Computed values

r²SCAN gives Sc6SbS4 (space group Cmcm, #63) a mean Bader effective charge QB of Sc of 1.45 e, a mean Bader effective charge QB of Sb of -1.97 e and a mean Bader effective charge QB of S of -1.69 e. r²SCAN+U gives TiVO4 (space group P2/c, #13) a mean Bader effective charge QB of Ti of 2.40 e, a mean Bader effective charge QB of V of 2.25 e and a mean Bader effective charge QB of O of -1.16 e. r²SCAN+U predicts that CoSbF5 (space group C2/c, #15) has a mean Bader effective charge QB of Co of 1.57 e, a mean Bader effective charge QB of Sb of 2.26 e and a mean Bader effective charge QB of F of -0.77 e. r²SCAN gives YAg4Au (space group F-43m, #216) a mean Bader effective charge QB of Y of 1.79 e, a mean Bader effective charge QB of Ag of -0.25 e and a mean Bader effective charge QB of Au of -0.77 e.